Computed values

(0 1 0)-oriented HgCu2GeSSe3 surface (space group Cm, monoclinic), 8.0 Å thin film by r2SCAN -> surface energy 0.45 J/m²
(0 1 0)-oriented Sc6GeS5 surface (space group C2/m, monoclinic), 11.0 Å thin film by r2SCAN -> work function 2.90 eV
UBC (space group Cmcm) by r2SCAN -> energy of formation -0.53 eV per atom
MnP4 (space group Cc, monoclinic), arsenic dopant on a phosphorus site (site 8 of 8), 1/32 substitution by r2SCAN+rVV10 -> substitution energy 0.73 eV
Pd4La2Ge3Si (space group P-4m2, tetragonal), indium dopant on a palladium site (site 1 of 3), 1/16 substitution by HSE06 -> substitution energy 0.73 eV
L12 Pt3Sn (space group Pm-3m), Ni substituting for Sn, 1 in 8 by HSE06 (remark: doubtful) -> substitution energy 1.92 eV
B2 IrSc (space group Pm-3m, cubic), neutral iridium-site vacancy, supercell size: 32 atoms, chemical potential limit: Ir-rich by BEEF-vdW -> defect formation energy 2.11 eV
(1 1 0)-oriented ZnW2Ti3 surface (space group P4/mmm, tetragonal), 9.0 Å thin film by r2SCAN+SOC -> calculated band gap 0.00 eV
La3Au2Ag3 (space group P-62m), (10-10) surface, 6.4 Å film by optPBE-vdW -> work function 3.33 eV
CsLaSTe (space group R3m), neutral Cs vacancy, 28-atom cell, from the pure elements by HSE06 (remark: doubtful: it includes the strain energy of another functional's geometry) -> defect formation energy 3.02 eV
(1 0 0)-oriented AgPd2Ti2 surface (space group P4/mbm, tetragonal), 7.4 Å thin film by optB88-vdW -> work function 4.16 eV
geikielite (TiMgO3) (space group R-3, rhombohedral), cadmium dopant on a titanium site, x_Cd = 25% by HSE06 -> lattice constant a 5.106 Å, lattice constant c 14.15 Å, change in volume per atom 4.570 %
PbMgKCs (space group P2_1/m, monoclinic), barium dopant on a magnesium site, 1/8 substitution by rev-vdW-DF2 -> calculated gap between filled and empty levels 0.000 eV
(10-10)-oriented CuMgSb surface (space group P6_3mc, hexagonal), 11.2 Å thin film by HSE06 (remark: doubtful: it includes the strain energy of another functional's geometry) -> surface energy 0.87 J/m²
Cu5AuPt2 (space group I4/mmm, tetragonal), cobalt dopant on a copper site (next to 8 Cu and 4 Pt), 1/20 substitution by r2SCAN+rVV10 -> density of states within about 0.4 eV of the Fermi level 0.405 states/eV per atom, spin polarisation near the Fermi level -9.45 %, net spin moment of the cell 2.269 μB, largest spin moment on one atom 2.122 μB
(1 0 0)-oriented Hg2CdSeTe2 surface (space group Imm2, orthorhombic), 9.0 Å thin film by r2SCAN -> ionization potential 5.33 eV